Computed values

| Crystal | Space group | Case | Theory | Result |
|---|---|---|---|---|
| PbHfS3 | R-3 | on the lattice of BaHfS3 | hybrid DFT (HSE06) | mean NN distance 2.622 Å; average Pb-site bond length (6 nearest neighbors) 3.067 Å |
| Gd2AgZn | P4/mmm, tetragonal | biaxially strained by +2% in the (001) plane | DFT (PBEsol) | theoretical bandgap 0.00 eV |